DFT results

Calculations on orthorhombic ordered InAs0.25P0.75 [Amm2] with G0W0 from r2SCAN (with r2SCAN's spin-orbit coupling added) yield a computed lowest direct energy gap at the G0W0 level including spin–orbit interaction of 1.07 eV and a lowest direct bandgap relative to the fundamental bandgap (one-shot GW with spin-orbit interaction) of 0.00 eV.

With r2SCAN, we obtain for C36 NbZn2 a magnetic moment per atom of 0.00 μB per atom.

With r2SCAN, we obtain for the (130) surface of orthorhombic zirconium aluminum nitride (Zr3AlN) [Cmcm] a non-dissociative H2 adsorption energy with the r2SCAN functional of -0.44 eV.

Calculations on monoclinic MnAsS3 [C2/m] with r2SCAN+rVV10 yield a B_0 of 32 GPa.

Calculations on the Cl interstitial in orthorhombic Ag3SbS4 [Pmn2_1] with the study of a defect in HSE06 (with r2SCAN's lattice and size correction) yield an E_C − E_D (HSE06) of 0.88 eV, a HSE06 defect acceptor level above the VBM of 0.95 eV and a HSE06-calculated depth ΔE of the deepest defect level from the closer of E_c and E_v of 0.48 eV.

With the study of a defect (r2SCAN, against HSE06's band edges, with one trapped carrier's self-interaction removed), we obtain for a Mo substitutional on Sn in orthorhombic calcium tin nitride (Ca7SnN6) [Ibam] an energy of formation of the defect with the Fermi energy at the gap centre, in the growth limit that favours it of -0.96 eV.

Calculations on Ba2Ta2O7 [Cmcm] with r2SCAN, of the electrons alone, at long wavelengths yield an optical birefringence of 0.117 and a refractive index n of 2.078.

With RPA, on RPBE's structures, we obtain for the (110) surface of NiRhSb6 [C2/m] (sites: 1) a H adsorption energy (RPA) of -0.06 eV, a S adsorption energy (RPA) of -0.55 eV and a RPA adsorption energy difference ΔE_H* − ΔE_S* of 0.49 eV.

With r2SCAN, we obtain for RbNb4O6 [P4/mmm] a formation energy of -2.46 eV per atom.

Calculations on Sc3ZnN [Pm-3m] with r2SCAN yield a magnetic moment per atom of 0.00 μB per atom.

With r2SCAN, we obtain for the C interstitial in ε-Cu3Sn [Pmmn] a C binding energy (one added atom) of -3.25 eV, a ΔV on adding one C atom of 16.7 Å^3 and a change in total magnetic moment of the cell on adding one C atom of 0.00 μB.

Calculations on rhombohedral sodium zirconium iodide (Na2ZrI6) [R-3] with HSE06+D3 yield a formation energy of -1.21 eV per atom.